Computed values

We ran optB88-vdW//r2SCAN+rVV10 on MoCl5 adsorbed on a full inhibitor layer of pivalic acid (bound by tBuCOOH + NH2* → C5H9O2* + NH3; 3.4 per nm²), less one molecule per cell, on non-crystalline Si<sub>3</sub>N<sub>4</sub> with 4.3 surface NH<sub>2</sub> and 4.3 surface NH per square nanometer (supercell area of 1.16 nm²) (remark: not checked against measurements; one patch of a glass that a learned potential made; the slab has a lower form) and found that its molecular adsorption energy (negative if bound) is -1.30 eV.

We ran rev-vdW-DF2//r2SCAN+rVV10 on the reaction O-H* + SiH(NMe2)3 → O-SiH(NMe2)2* + HNMe2 (first ligand exchange) on a-SiO<sub>2</sub> with 4.1 OH/nm² (surface supercell of 1.45 nm²) (remark: r2SCAN+rVV10 missed its lab check on barriers; a higher saddle may lie on the way; a lower path may exist; one patch of a glass that a learned potential made; the saddle covers only a later part of the step) and found that its activation barrier (from the adsorbed state) is 0.64 eV, its transition-state energy (relative to the separated reactants) is -0.55 eV, its reverse barrier (from the adsorbed products) is 0.58 eV and its overall barrier (largest rise from any state to a later one, desorption included) is 0.64 eV.

When the SiI<sub>3</sub>CH<sub>3</sub> adsorbate on (021)-oriented C49 TiSi<sub>2</sub> terminated by its Si plane (lattice constants a < c < b) is calculated with rev-vdW-DF2, the shortest bond from adsorbate I to surface Ti is 3.06 Å, the shortest bond from adsorbate I to surface Si is 3.07 Å, the C-H bond length within the adsorbate is 1.10 Å, the C-Si bond length within the adsorbate is 1.87 Å and the longest Si-I bond length within the adsorbate is 2.58 Å.

We ran DFT (r2SCAN) on Co substituting for Al at the (111) coherent twin boundary in aluminum (Fm-3m) (remark: this method missed its lab check) and found that its change in the fault energy per 1% of sites (estimated for a dilute random solution) is 5.9 mJ/m².

When Ru(cyclo[C(CH(CH2)(CH3))CHCHC(CH3)CHCH]) adsorbed on Ru(10-15) is calculated with r2SCAN+rVV10//rev-vdW-DF2 (remark: the same calculation in rev-vdW-DF2 missed its lab check), the formation energy (against Ru(s), CH4(g) and H2(g)) is 6.98 eV.

We ran DFT (PBEsol) on w-AlN:Y with Y at 33.3% of cation sites ((0001) growth plane, -2% biaxial strain, one quasi-random Al<sub>32</sub>Y<sub>16</sub>N<sub>48</sub> simulation cell, free of domain walls) (remark: the same calculation in r2SCAN+rVV10 missed its lab check) and found that its piezoelectric constant d33,f of a clamped film (along its normal) is 7.20 pm/V.

We ran ωB97M-V/SMD//B3LYP-D4 on the reaction In(OH)<sub>2</sub>(H<sub>2</sub>O)-PH<sub>2</sub> + CH3COOH (aq, In-P cleavage, InP cluster model) (1 M etchant, 3 more waters treated explicitly, bond from the metal to the incoming group forms first) (remark: this method missed its lab check; includes the metal's uptake of water; the metal may hold too few waters) and found that its Gibbs energy of the third intermediate relative to the separated reactants (with the bond whole and a new group other than water on the metal, 25 °C) is -3.7 kJ/mol and its Gibbs energy of the product complex relative to the separated reactants (25 °C) is -2.3 kJ/mol.

When the reaction Mo(CO)6 → Mo(CO)5* + CO (neutral ligand's displacement) on hydroxylated monoclinic HfO2(-111), with 2.3 terminal OH and 2.3 bridging OH per nm² (1.31 nm² cell) is calculated with rev-vdW-DF2//r2SCAN+rVV10 (remark: not checked against measurements), the reaction energy (from the separated reactants to the separated products) is 0.22 eV, the reaction energy (from the separated reactants to the adsorbed products, before desorption) is -0.12 eV and the desorption energy of the gaseous product is 0.34 eV.

We ran r2SCAN with HSE06 band edges on Cr<sub>Sc</sub> in ordered Sc<sub>0.125</sub>Al<sub>0.875</sub>N (Cm) (ordered alloy) (remark: this method missed its lab check on levels) and found that its zero phonon line (hole capture at charge 0) is 3.17 eV, its relaxation energy (hole capture at charge 0) is 0.72 eV, its mean phonon energy (hole capture at charge 0) is 85 meV, its lower bound on the Huang Rhys factor (hole capture at charge 0) is 8.5, its classical barrier to nonradiative capture (hole capture at charge 0) is 2.11 eV and its emission width at 300 K (hole capture at charge 0) is 0.60 eV.

We ran DFT (r2SCAN) on the pair of off-center substitutional O atoms on Ir sites in iridium (Fm-3m) (108-site supercell, 2.29 Å apart, on lattice sites 2.72 Å apart, sharing no host neighbours, one O beside 2 Ir, one O beside 3 Ir) (remark: this method missed its lab check on indium's pairs in Cu and Ag; may include binding to the vacancy beside O; the interaction reaches far, so further shells and periodic images may matter) and found that its binding energy (positive if they attract) is 0.705 eV.

We ran r2SCAN-D4//ωB97X-D3(BJ) on the abstraction Ta(CH<sub>3</sub>)<sub>3</sub>Cl<sub>2</sub>(g) + SiH<sub>3</sub>(g) → Ta(CH<sub>3</sub>)<sub>3</sub>Cl(g) + SiH<sub>3</sub>Cl(g) (remark: the same calculation in ωB97M-V missed its lab check on activation energies; part of the path wasn't followed, so the barrier may be higher; strong spin-orbit coupling is left out) and found that its transition-state enthalpy at 298 K (relative to the separated reactants, doublet path) is 0.5 kJ/mol.

We ran DFT (r2SCAN) on a vacancy of N in BN (F-43m) (charge +3, atom: N with 4 B at 1.46 to 1.64 Å, 2.5 Å from the defect) and found that its Bader charge of N (ground state) is -2.19 e and its change in the Bader charge of N (from the perfect crystal) is 0.00 e.

We ran r2SCAN-D4//ωB97X-D3(BJ) on gaseous Mo(CO)(PMe3)⁺ (sextet, cation of: carbonyl(trimethylphosphine)molybdenum) and found that its electronic energy of the quartet relative to the sextet is 0.09 eV.

When a Ga atom (bonded to 4 O; 2.44 Å from the defect) at an O vacancy holding two H (charge 0; as two H on metals; the missing O was bonded to 3 Ga; nearest metals Ga at 1.6 Å, Ga at 2.1 Å, Ga at 2.8 Å, Ga at 2.9 Å and Zn at 3.3 Å) in amorphous InGaZnO4 (cooled at 3 K/ps) is calculated with DFT (r2SCAN) (remark: not checked against measurements; a learned potential made the glass; includes a lasting rearrangement of the glass; with the core hole its sign may differ), the initial-state Ga 1s binding-energy shift (relative to its element's mean in the defect-free film) is -0.05 eV and the initial-state Ga 1s binding-energy shift (relative to the same atom without the defect) is -0.10 eV.

We ran RPBE ΔSCF on r2SCAN+rVV10 geometries on a C atom (in CO; bonded to O, and to 3 Mo of the surface) of reacted COS (split into CO (on Mo) and S (on Mo)) on bare Mo(110) (coverage 0.89 per nm²) (remark: its lab check passed, but had no case like this; other products may be lower) and found that its core-level C 1s binding energy (from the Fermi level, calibrated to one measured line) is 284.70 eV.

We ran RPBE//rev-vdW-DF2 on an adlayer of atomic Cl on Mo/Si-terminated tetragonal MoSi2(110) (1.25 nm² cell) (remark: not checked against measurements; the surface itself rearranges) and found that its mean formation energy per adsorbate (12.0 per nm², against Cl2(g)) is -0.87 eV.